DFT results

- LaEr3S6 (space group P21/m): DFT (r2SCAN) (remark: 4f moments left out) magnetic moment per atom 0.00 μB per atom
- Rb2ThBr6 (space group I4/m): r2SCAN+rVV10 computed smallest direct gap 4.58 eV
- YNi5 (space group F-43m): DFT (PBE) bulk modulus B 137 GPa
- Na4Li6Cr5F24 (space group I4_1/a): r2SCAN+U volume 10.8 Å^3/atom
- LiMg6MnO8 (space group P4/mmm): DFT (r2SCAN) (remark: the magnetic order is undecided) magnetic moment per atom 0.25 μB per atom
- Mn3IrPd2 (space group P4/mmm): DFT (PBE) E_f -0.27 eV atom⁻¹
- CeGa2 (space group P6/mmm): DFT (r2SCAN) volume 22.6 Å^3/atom
- CoF (space group Fm-3m), double counting: following, kelvin: 600: PBEsol+DMFT at 600 K, paramagnetic energy gap from paramagnetic DMFT 0.7 eV, max. long-lived local moment mz (DMFT, PM phase) 2.0 μB, largest equal-time local moment along one axis in DMFT 1.99 μB